Pt3SeS5, two-dimensional crystal; HISS (remark: doubtful); valence band maximum below the vacuum level: 7.0 eV
TiZnGa [P-6m2]; rev-vdW-DF2; mean density of states in a window of roughly ±0.2 eV centred on E_F: 0.432 states/eV per atom; mean Fermi velocity ⟨v_F⟩: 3.438 10⁵ m/s
Lu2PbCl2 [R-3m], two-dimensional crystal, 2 ML; r2SCAN+D3(BJ); average nearest-neighbor distance: 2.830 Å; thickness t measured between outermost atomic centres: 15.61 Å; mean interlayer d-spacing: 9.207 Å
Cs2CrHg2Br4 [I4/mmm], Al-for-Hg substitution, substitution level 1/8; r²SCAN; total magnetization of the cell: 17 μ_B; largest local magnetic moment (spin contribution): 3.904 μ_B
SnGe2Si4 [Cm], Bi-for-Sn substitution (next to 4 Si), substitution level 1/6; r²SCAN; unit-cell edge length a: 6.939 Å; lattice constant b: 4.002 Å; c: 23.21 Å; ⟨d⟩ from the doped site to its 4 NNs: 2.667 Å; atomic volume change ΔΩ/Ω_0: 0.517 %
LaSc3I4Br4 [Cm]; r2SCAN+D3(BJ); average nearest-neighbor distance around Sc (CN = 6): 2.863 Å; average nearest-neighbor distance around La (CN = 6): 3.057 Å
Hg3ZnSe4 [I-42m]; LDA (remark: doubtful: it includes the strain energy of another functional's geometry); formation energy: -0.3 eV per atom
Hf2TiVN4 [R-3m], O substituting for N (next to 3 Hf and 3 V), 6.25% O; r²SCAN; mean density of states in a window of roughly ±0.4 eV centred on E_F: 0.420 states/eV per atom; electron spin polarization in an energy window around E_F: 15.58 %; total magnetization of the cell: 2.659 μ_B; largest local magnetic moment (spin contribution): 0.627 μ_B